Calculated properties

r²SCAN predicts that rock-salt zinc monosulfide has an energy relative to the P63mc (form 1) phase of 313.8 meV per atom.

GGA-PBEsol predicts that 4H-SiC [P63mc] (started as P63mc (form 2)) (remark: doubtful: it includes the strain energy of another functional's geometry) has an energy relative to the P63mc (form 1) phase of -0.20 meV per atom.

AM05 predicts that wurtzite ZnTe [P63mc] (started as wurtzite) has an energy relative to the P63mc (form 1) phase of 1.69 meV per atom.

WC predicts that wurtzite mercury(II) sulfide (from an initial WZ structure) (remark: doubtful: it includes the strain energy of another functional's geometry) has an energy relative to the P63mc (form 1) phase of 0.47 meV per atom.